DFT results

r²SCAN gives an O atom (bonded to 1 Ga and 2 Zn; 3.30 Å from the defect) at an O vacancy (charge +2; the missing O was bonded to 4 Zn; nearest metals Zn at 2.2 Å, Zn at 2.6 Å, Zn at 2.8 Å, Ga at 3.1 Å and Zn at 3.3 Å) in amorphous GaZnO_x (Ga/Zn = 1/2) (remark: not checked against measurements; a learned potential made the glass; includes a lasting rearrangement of the glass; without the cell's charged background, about 0.2 eV higher per unit of positive charge; with the core hole its sign may differ) an O 1s BE shift (initial state only) vs. mean O BE of the defect-free film of 0.24 eV and an O 1s binding energy shift in the initial-state approximation, relative to the same atom without the defect of 0.24 eV.
r²SCAN gives an H atom (neighbours In at 1.79 Å (which has 4 O), In at 2.16 Å (5 O); nearest O at 2.80 and 2.82 Å) at an O vacancy holding one H (charge 0; as H on metal; the missing O was bonded to 2 In, 1 Ga and 1 Zn; nearest metals In at 1.9 Å, In at 2.5 Å, Zn at 2.6 Å, Ga at 2.9 Å and Zn at 3.4 Å) in a-InGaZnO4 (low density, 4.75 g/cc) (remark: a learned potential made the glass; it may ionize in a larger cell; this form is never the stable one in HSE06) a s-like net spin within the atom's PAW radius of 0.004 electrons.
ωB97M-V/C-PCM//B3LYP-D4 predicts that the aqueous Zr(OH)3-OZr(OH)3 + OH⁻ reaction (Zr–O cleavage, ZrO2 cluster model) (explicit solvation by 2 extra waters, 1 molar etchant, hydrolytic mechanism) (remark: this method missed its lab check; the metal has fewer neighbors than in many solids, so may react far more easily than its film; the metal may hold too few waters; ωB97M-V's barriers on metals are below measured ones; forms with a further bridge, which can be much lower, were left out) has a ΔG‡ at 25 °C (maximum rise in G from the reactants or any prior minimum) of 68.9 kJ mol⁻¹ and a log10(k_Eyring/s⁻¹) per bond at 25 °C with 1 mol/L etchant of 0.7.
r2SCAN+rVV10 gives the reaction O-H* + SiH2Cl2 → O-SiH2Cl* + HCl (first ligand exchange) on wurtzite-phase ZnO(10-10) carrying 3.0 terminal OH/nm², 3.0 bridging OH/nm² and 3.0 H2O/nm² (1.34 nm² surface cell) a ΔZPE‡ (transition state minus adsorbed state) of -0.03 eV, a zero-point vibrational energy (ZPVE) correction to the TS energy, relative to the separated reactants of 0.03 eV, a zero-point energy correction to the adsorption energy before reaction of 0.06 eV and a ZPE contribution to the overall reaction energy, with reactants and products both at infinite separation of -0.11 eV.
transition-state theory on r2SCAN+rVV10 predicts that a single fluorine atom on the (110) face of niobium (remark: this method missed its lab check on barriers) has a surface-diffusion hop rate per path, lowest-barrier direction, 25 °C of 4.6e+08 s⁻¹, a surface-diffusion hop rate per path, lowest-barrier direction, 100 °C of 2.9e+09 s⁻¹, a surface-diffusion hop rate per path, lowest-barrier direction, 250 °C of 2.3e+10 s⁻¹ and a surface-diffusion hop rate per path, lowest-barrier direction, 400 °C of 7.3e+10 s⁻¹.
transition-state theory on HSE06-D3(BJ)//r2SCAN+rVV10 predicts that the reaction O-Sn(tBu)(NMe2)2* + H2O → O-Sn(tBu)(NMe2)(OH)* + HNMe2 (co-reactant's ligand exchange; following O-H* + Sn(tBu)(NMe2)3 → O-Sn(tBu)(NMe2)2* + HNMe2; the grafted Sn is bonded to one O of the surface) on bixbyite-structure In2O3(111) surface hydroxylated with 3.4 bridge-bonded OH per nm² (1.78 nm² surface cell) (remark: r2SCAN+rVV10 missed its lab check on barriers; a higher saddle may lie on the way) has a common logarithm of the rate constant in s⁻¹ for the adsorbed reactant to cross the barrier at 300 °C of 2.3 and a common logarithm of the rate constant in s⁻¹ for the adsorbed reactant to cross the barrier at 400 °C of 3.8.
TASK on r2SCAN+rVV10 geometries predicts that a short-circuited RuAl(110)/ZrO2(001)/RuAl(110) capacitor with a ferroelectric Pca2_1 film (film: 8 cation layers, single domain, electrodes: CsCl-type RuAl strained to film, interfaces: abrupt, polarization reference: cubic fluorite) (remark: not checked against measurements) has an out-of-plane E-field in the film (negative if depolarizing) of 2.4 MV/cm.
HSE06 ΔSCF on r2SCAN+rVV10 geometries predicts that a surface Ga atom (bonded to 3 O, and to C of the adsorbate; 0.1 Å above the adsorbate-free surface's top heavy atom; one of 2 alike) beside reacted AlEt3 (split into C4H10Al (on Ga and O) and C2H5 (on Ga)) on bare β-Ga2O3(010) (coverage 0.73 per nm²) (remark: its lab check passed, but had no case like this; the surface is metastable, as it has a lower form; its calibration, in a metal, may not carry over; other products may be lower) has an EB(Ga 2p3/2) (adsorbate-free surface E_vac = 0, calibrated to one experimental line) of 1122.84 eV.